First-principles data

[PBEsol ΔSCF on r2SCAN+rVV10 geometries] a-SiO2 (4.1 OH/nm²), C atom (in a molecule with no bond to the surface; bonded to 2 H, C and Ru; one of 2 alike) of intact adsorbed (2,4-dimethylpentadienyl)(ethylcyclopentadienyl)ruthenium, coverage 0.69 × 10¹⁴ cm⁻² (remark: its lab check passed, but had no case like this; one small patch, and a learned potential made the glass; the surface is metastable, as it has a lower form): EB(C 1s) (adsorbate-free surface E_vac = 0, calibrated to one experimental line) = 289.33 eV